Simulation summary

crystal, case, theory, remark, result
amorphous InGaZnO4 of low density (5.53 g/cm³), "O atom (bonded to 2 In and 1 Ga; 2.22 Å from the defect) at interstitial H (charge +1; as a hydroxyl; nearest metals In at 2.5 Å, Zn at 2.6 Å, In at 2.6 Å, Zn at 2.7 Å and Ga at 2.9 Å)", LAK on r2SCAN geometries, such values missed their lab check; a learned potential made the glass; includes a lasting rearrangement of the glass, oxygen-17 quadrupolar coupling C_Q 5.21 MHz
amorphous In-Ga-Zn oxide (In:Ga:Zn = 5:1:3), "O atom (of a hydroxyl; neighbours In at 2.18 Å (which has 6 O), In at 2.20 Å (5 O), Zn at 2.33 Å (5 O); H at 0.983 Å; 0.98 Å from the defect) at interstitial H (charge +1; as a hydroxyl; nearest metals In at 2.5 Å, In at 2.7 Å, Zn at 2.8 Å, In at 2.9 Å and In at 3.0 Å)", LAK on r2SCAN geometries, such values missed their lab check; a learned potential made the glass, oxygen-17 quadrupolar coupling C_Q -5.35 MHz; quadrupole asymmetry parameter η 0.62
amorphous 1:3:2 indium-gallium-zinc oxide, "O atom (of a hydroxyl; neighbours Zn at 1.97 Å (which has 4 O), In at 2.11 Å (6 O); H at 0.984 Å; 0.98 Å from the defect) at interstitial H (charge +1; as a hydroxyl; nearest metals Zn at 2.5 Å, In at 2.7 Å, Zn at 2.8 Å, Ga at 3.0 Å and Zn at 3.0 Å)", LAK on r2SCAN geometries, such values missed their lab check; a learned potential made the glass, oxygen-17 quadrupolar coupling C_Q -6.14 MHz; quadrupole asymmetry parameter η 0.70
amorphous 4:2:3 indium-gallium-zinc oxide, "O atom (bonded to 4 In at 2.09 to 2.39 Å), sample 3, generated by quenching, no defect introduced", LAK on r2SCAN geometries, such values missed their lab check; a learned potential made the glass, oxygen-17 quadrupolar coupling C_Q 1.84 MHz
a-InGaO (In:Ga = 1:5), "O atom (bonded to 3 Ga at 1.83 to 1.98 Å), sample 1, generated by quenching, no defect introduced", r2SCAN, such values missed their lab check; a learned potential made the glass, oxygen-17 quadrupolar coupling C_Q 6.42 MHz; quadrupole asymmetry parameter η 0.27
a-InZnO (In:Zn = 5:1), "O atom (bonded to 3 In at 2.05 to 2.18 Å), sample 2, generated by quenching, no defect introduced", r2SCAN with semicore states, such values missed their lab check; a learned potential made the glass, oxygen-17 quadrupolar coupling C_Q 4.22 MHz
amorphous 2:1:2 indium-gallium-zinc oxide, "O atom (bonded to 3 In; 2.86 Å from the defect) at interstitial H (charge +1; as a hydroxyl; nearest metals In at 2.6 Å, Zn at 2.7 Å, In at 2.7 Å, In at 2.7 Å and In at 2.8 Å)", HSE06 on r2SCAN geometries, such values missed their lab check; a learned potential made the glass, oxygen-17 quadrupolar coupling C_Q 4.22 MHz
amorphous 1:4:1 indium-gallium-zinc oxide, "O atom (bonded to 2 In and 1 Ga; 1.58 Å from the defect) at interstitial H (charge -1; as a hydroxyl; nearest metals Ga at 2.4 Å, Zn at 2.6 Å, In at 2.8 Å, In at 2.9 Å and Ga at 3.2 Å)", HSE06 on r2SCAN geometries, "such values missed their lab check; a learned potential made the glass; metals trap two of the electrons, and in HSE06 such forms are almost never as stable as charge +1", oxygen-17 quadrupolar coupling C_Q 2.55 MHz
a-InZnO (In:Zn = 2:1), "O atom (bonded to 4 In; 3.13 Å from the defect) at interstitial H (charge -1; as H on metal; nearest metals Zn at 1.6 Å, Zn at 1.7 Å, In at 3.0 Å, Zn at 3.3 Å and In at 3.4 Å)", LAK on r2SCAN geometries, such values missed their lab check; a learned potential made the glass; usually not the lowest form at this charge, oxygen-17 quadrupolar coupling C_Q 2.89 MHz
amorphous In2O3, "O atom (bonded to 4 In; 2.78 Å from the defect) at interstitial H (charge -1; as H on metal; nearest metals In at 1.9 Å, In at 1.9 Å, In at 2.6 Å, In at 2.6 Å and In at 3.8 Å)", HSE06 on r2SCAN geometries, such values missed their lab check; a learned potential made the glass; usually not the lowest form at this charge, oxygen-17 quadrupolar coupling C_Q -2.71 MHz
amorphous 3:1:1 indium-gallium-zinc oxide, "O atom (bonded to 2 In, 1 Ga and 1 Zn; 3.43 Å from the defect) at an O vacancy (charge 0; the missing O was bonded to 2 In and 1 Zn; nearest metals In at 2.0 Å, Zn at 2.1 Å, In at 2.6 Å, In at 2.7 Å and Ga at 3.4 Å)", HSE06 on r2SCAN geometries, such values missed their lab check; a learned potential made the glass; it may ionize in a larger cell, oxygen-17 quadrupolar coupling C_Q 2.82 MHz
a-InZnO (In:Zn = 1:3), "O atom (bonded to 2 In and 2 Zn at 2.07 to 2.29 Å), sample 3, generated by quenching, no defect introduced", HSE06 on r2SCAN geometries, such values missed their lab check; a learned potential made the glass, oxygen-17 quadrupolar coupling C_Q -2.59 MHz